According to r2SCAN, AuInSb [F-43m] has an E_form of -0.08 eV atom⁻¹. According to PBEsol, AlLaO8Ta2 [I-4] has an E_form of -3.01 eV atom⁻¹.